DFT results

formula & space group & case & method & remark & result \\
\hline
LuZnGa3 & I4mm & on the lattice of LaZnGa3 & PBEsol & - & avg. NN distance rNN 2.614 angstrom; Lu-site bond length averaged over the 16 nearest neighbours 3.324 angstrom \\
Mo2RuAl & P4mm & on the lattice of Mo2RuCu & r²SCAN & - & avg. NN distance rNN 2.581 angstrom; Al-site bond length averaged over the 14 nearest neighbours 2.810 angstrom \\
Cd2Zn2Se3Te & Pm, No. 6 & [001], [010] shear strain component = +2.25% & HSE06 & - & avg. NN distance rNN 2.538 angstrom; shortest center-to-vertex distance in the Zn coordination polyhedron 2.466 angstrom; first-shell Zn bond distance (max.) 2.688 angstrom \\
Be3Cd2Zn2S7 & R3m, No. 160 & using the Be3Cd2Zn2Se7 cell parameters & r²SCAN & - & avg. NN distance rNN 2.320 angstrom; avg. 1NN shell distance (S site) 2.394 angstrom \\
Cu3Ir4Ge2 & P-3m1, No. 164 & using the Cu3Co4Ge2 cell parameters & r²SCAN & - & avg. NN distance rNN 2.379 angstrom; Ir-site bond length averaged over the 14 nearest neighbours 2.625 angstrom \\
Ba2GaTaO6 & Fm-3m, No. 225 & using the Ba2InTaO6 cell parameters & r²SCAN & - & avg. NN distance rNN 2.225 angstrom; Ga-site bond length averaged over the 6 nearest neighbours 2.115 angstrom \\
geikielite (MgTiO3) & R-3 & +3% biaxial strain in the (11-20) plane, other dimensions held & r²SCAN & - & avg. NN distance rNN 1.916 angstrom; shortest center-to-vertex distance in the O coordination polyhedron 1.866 angstrom; first-shell O bond distance (max.) 2.234 angstrom \\
orthorhombic vanadium(V) oxide & Pmmn, No. 59 & ε_biax = +1% in the (001) plane, all other strains zero & r²SCAN & - & avg. NN distance rNN 1.692 angstrom; shortest center-to-vertex distance in the O coordination polyhedron 1.573 angstrom; first-shell O bond distance (max.) 2.038 angstrom \\
Sn2BO3Br & P321 & on the lattice of Pb2BO3Br & r²SCAN & - & avg. NN distance rNN 1.923 angstrom; Sn-site bond length averaged over the 3 nearest neighbours 2.259 angstrom \\
HfTaNb & Imma, No. 74 & using the HfTaW cell parameters & r²SCAN & - & avg. NN distance rNN 2.852 angstrom; Nb-site bond length averaged over the 6 nearest neighbours 2.702 angstrom \\
L12 TiPd3 & - & uniaxial [111] strain of +3%, laterally clamped & r²SCAN & - & avg. NN distance rNN 2.753 angstrom; shortest center-to-vertex distance in the Ti coordination polyhedron 2.753 angstrom; first-shell Ti bond distance (max.) 2.808 angstrom \\
IrAsTe & P213, No. 198 & using the IrSbTe cell parameters & r²SCAN & - & avg. NN distance rNN 2.647 angstrom; As-site bond length averaged over the 4 nearest neighbours 2.640 angstrom \\
CdZn4Se2Te3 & R3m, No. 160 & using the CdZn4S2Te3 cell parameters & r²SCAN & - & avg. NN distance rNN 2.510 angstrom; Se-site bond length averaged over the 4 nearest neighbours 2.520 angstrom \\
InGa & P4/mmm, No. 123 & using the InSn cell parameters & r²SCAN & - & avg. NN distance rNN 3.193 angstrom; Ga-site bond length averaged over the 12 nearest neighbours 3.388 angstrom \\
ScZnAlO4 & Imma, No. 74 & using the ScZnGaO4 cell parameters & r²SCAN & - & avg. NN distance rNN 1.979 angstrom; Al-site bond length averaged over the 6 nearest neighbours 1.970 angstrom \\
Ni4CuAgAl6 & C2/m, No. 12 & using the Ti4CuAgAl6 cell parameters & r²SCAN & - & avg. NN distance rNN 2.691 angstrom; Ni-site bond length averaged over the 12 nearest neighbours 2.791 angstrom \\
Mg2Pb2SnS5 & R3m, No. 160 & uniaxial [0001] strain of +2.4%, laterally clamped & r²SCAN & - & avg. NN distance rNN 2.794 angstrom; shortest center-to-vertex distance in the Sn coordination polyhedron 2.898 angstrom; first-shell Sn bond distance (max.) 2.936 angstrom \\
Cu3AsS4 & P-43m & +2.4% biaxial strain in the (001) plane, other dimensions held & r²SCAN & - & avg. NN distance rNN 2.309 angstrom; shortest center-to-vertex distance in the S coordination polyhedron 2.304 angstrom; first-shell S bond distance (max.) 2.339 angstrom \\
CaCl4 & P-1 & on the lattice of SrCl4 & r²SCAN & - & avg. NN distance rNN 2.488 angstrom; Ca-site bond length averaged over the 7 nearest neighbours 2.883 angstrom \\
Al2At3 & I41/amd, No. 141 & using the Tl2At3 cell parameters & PBEsol & - & avg. NN distance rNN 3.343 angstrom; Al-site bond length averaged over the 11 nearest neighbours 3.864 angstrom \\
CaAgSn3 & I4mm & on the lattice of BaAgSn3 & PBEsol & - & avg. NN distance rNN 2.911 angstrom; Ca-site bond length averaged over the 17 nearest neighbours 3.782 angstrom \\
Mo2Ru3Ni & P3m1, No. 156 & [11-20], [1-100] shear strain component = +2.25% & r²SCAN & - & avg. NN distance rNN 2.623 angstrom; shortest center-to-vertex distance in the Ru coordination polyhedron 2.566 angstrom; first-shell Ru bond distance (max.) 2.747 angstrom \\
BaCaAg2As2 & P-3m1, No. 164 & ε_biax = +2% in the (11-20) plane, all other strains zero & r²SCAN & - & avg. NN distance rNN 2.882 angstrom; shortest center-to-vertex distance in the Ag coordination polyhedron 2.652 angstrom; first-shell Ag bond distance (max.) 2.669 angstrom \\
LuCdPO & R-3m, No. 166 & using the LuZnPO cell parameters & r²SCAN & - & avg. NN distance rNN 2.287 angstrom; Cd-site bond length averaged over the 7 nearest neighbours 2.656 angstrom \\
NiZrO3 & R-3, No. 148 & ε_biax = +1.5% in the (10-10) plane, all other strains zero & HSE06 & - & avg. NN distance rNN 2.050 angstrom; shortest center-to-vertex distance in the O coordination polyhedron 2.027 angstrom; first-shell O bond distance (max.) 2.212 angstrom \\
Cu4Ni2Sn3Sb3 & R32 & +3% biaxial strain in the (11-20) plane, other dimensions held & r²SCAN & - & avg. NN distance rNN 2.614 angstrom; shortest center-to-vertex distance in the Sn coordination polyhedron 2.693 angstrom; first-shell Sn bond distance (max.) 2.777 angstrom \\
HfWCu4 & F-43m, No. 216 & using the HfWZn4 cell parameters & r²SCAN & - & avg. NN distance rNN 2.636 angstrom; Cu-site bond length averaged over the 6 nearest neighbours 2.496 angstrom \\
FeF4 (iron tetrafluoride) & Cmmm, No. 65 & uniaxial [100] strain of +1.5%, laterally clamped & r2SCAN+rVV10 & not the ground state & avg. NN distance rNN 1.795 angstrom; shortest center-to-vertex distance in the F coordination polyhedron 1.703 angstrom; first-shell F bond distance (max.) 1.934 angstrom \\
Ti3In2Al & P4/mmm, No. 123 & using the Sc3In2Al cell parameters & r²SCAN & - & avg. NN distance rNN 3.031 angstrom; Ti-site bond length averaged over the 12 nearest neighbours 3.115 angstrom \\
InAl2BAs4 & P3m1, No. 156 & using the InAl2BP4 cell parameters & r²SCAN & - & avg. NN distance rNN 2.265 angstrom; avg. 1NN shell distance (As site) 2.312 angstrom \\
2H-silver aluminum oxide & - & uniaxial [0001] strain of +3%, laterally clamped & r²SCAN & - & avg. NN distance rNN 1.992 angstrom; shortest center-to-vertex distance in the Al coordination polyhedron 1.930 angstrom; first-shell Al bond distance (max.) 1.930 angstrom \\
GeSc2Te4 & R-3m, No. 166 & ε_biax = +1.5% in the (0001) plane, all other strains zero & r2SCAN+rVV10 & - & avg. NN distance rNN 2.905 angstrom; shortest center-to-vertex distance in the Te coordination polyhedron 2.846 angstrom; first-shell Te bond distance (max.) 3.089 angstrom \\